Computed values

SiTi [I-4m2] by PW91 -> density of states within about 0.2 eV of the Fermi energy 0.402 states/eV per atom, Fermi-surface average of v_F 3.829 10⁵ m/s
L11 CuPt, -1% biaxial strain in the (0001) plane by GGA-PBEsol (remark: doubtful) -> density of states within about 0.2 eV of the Fermi energy 0.407 states/eV per atom
rhombohedral In3Pt2Zn [R3m], on the lattice of MgPt2In3 by GGA-PBE -> density of states within about 0.2 eV of the Fermi energy 0.442 states/eV per atom
trigonal Pt2Ru3 [P-3m1] by LDA (VWN) -> density of states within about 0.2 eV of the Fermi energy 1.403 states/eV per atom
monoclinic Co4ZrSrAs4 [C2/m], spins ferromagnetic by WC -> density of states within about 0.2 eV of the Fermi energy 0.534 states/eV per atom, spin polarization near E_F -3.24 %, largest single-site spin moment (m_max) 0.672 μ_B
tetragonal AlFeLa2O6 [P4/mmm] by LDA -> density of states within about 0.2 eV of the Fermi energy 0.363 states/eV per atom, spin polarization near E_F -39.13 %, largest single-site spin moment (m_max) 2.865 μ_B
trigonal Al2BeCSi [P3m1], at 3 GPa by GGA-PBEsol -> density of states within about 0.2 eV of the Fermi energy 0.105 states/eV per atom
A15 Nb3Sb by r²SCAN -> density of states within about 0.2 eV of the Fermi energy 0.543 states/eV per atom
monoclinic SnIn3Ag3Sb [Pm], -1.2% biaxial strain in the (010) plane by r2SCAN+rVV10 -> density of states within about 0.2 eV of the Fermi energy 0.353 states/eV per atom
trigonal GeSiCSn [P3m1] by GGA-PBEsol -> density of states within about 0.2 eV of the Fermi energy 0.075 states/eV per atom
hexagonal Li6CS [P-6m2], +1.5% biaxial strain in the (0001) plane by AM05 -> density of states within about 0.2 eV of the Fermi energy 0.106 states/eV per atom, elastic strain energy 1.867 meV per atom, mean in-plane normal stress in the tension-positive convention 1.622 GPa
hexagonal yttrium manganite [P63/mmc], on the lattice of ScMnO3 by GGA-PBE -> density of states within about 0.2 eV of the Fermi energy 0.119 states/eV per atom, spin polarization near E_F -25.30 %, largest single-site spin moment (m_max) 3.706 μ_B [expt.: unstrained YMnO3 (hexagonal P6_3cm, P63cm): ordered moment = 3 μB (for Mn, approximate value, below Neel temperature, neutron diffraction)]